DFT results

Formula  Space group  System  Functional  Result
tetragonal Nb3Rh2Ir  P4/mmm  193Ir Mössbauer effect  DFT-r2SCAN  δ(Ir) relative to metallic Ir 1.12 mm/s
CrIr  Cmmm  193Ir Mössbauer spectrum  DFT-r2SCAN  δ(Ir) relative to metallic Ir 0.97 mm/s
cubic CaYIr  F-43m  193Ir Mössbauer effect  DFT-r2SCAN  δ(Ir) relative to metallic Ir 2.71 mm/s; quadrupole splitting (QS) at the Ir site 0.00 mm/s
PtAlIrO6  P-31c  193Ir Mössbauer spectrum  DFT-r2SCAN  δ(Ir) relative to metallic Ir -0.20 mm/s
La2IrZnC  P4/mmm  193Ir Mössbauer spectrum  DFT-r2SCAN  δ(Ir) relative to metallic Ir 1.56 mm/s
monoclinic Ti4Ir2Pt3  C2/m  193Ir Mössbauer effect  DFT-r2SCAN  δ(Ir) relative to metallic Ir 1.02 mm/s
hexagonal CeIrAlH2  P63/mmc  193Ir Mössbauer effect  DFT-r2SCAN  δ(Ir) relative to metallic Ir 0.84 mm/s
SrRhIrGe2  P4/nmm  193Ir Mössbauer spectrum  DFT-r2SCAN  δ(Ir) relative to metallic Ir 0.80 mm/s
Ba2IrAgZn6  Fm-3m  193Ir Mössbauer spectrum  DFT-r2SCAN  δ(Ir) relative to metallic Ir 0.55 mm/s; quadrupole splitting (QS) at the Ir site 0.00 mm/s
MnRh5Ir2  I4/mmm  193Ir Mössbauer spectrum  DFT-r2SCAN  δ(Ir) relative to metallic Ir 0.61 mm/s
orthorhombic Sc2IrGa6  Cmmm  193Ir Mössbauer effect  DFT-r2SCAN  δ(Ir) relative to metallic Ir -0.40 mm/s
orthorhombic MgIrIn2  Cmcm  193Ir Mössbauer effect  DFT-r2SCAN  δ(Ir) relative to metallic Ir -0.04 mm/s
hexagonal SrIr3Zn2  P6/mmm  193Ir Mössbauer effect  DFT-r2SCAN  δ(Ir) relative to metallic Ir 0.46 mm/s
trigonal MnPdIrO6  P-31c  193Ir Mössbauer effect  DFT-r2SCAN  δ(Ir) relative to metallic Ir 0.27 mm/s
tetragonal V3IrPt2  P4/mmm  193Ir Mössbauer effect  DFT-r2SCAN  δ(Ir) relative to metallic Ir 1.40 mm/s
orthorhombic CaIrSi2  Cmcm  193Ir Mössbauer effect  DFT-r2SCAN  δ(Ir) relative to metallic Ir 0.96 mm/s